First-principles data

Ge2AsPSe2 [P-1] by HSE06+D3(BJ) => formation energy -0.1 eV/atom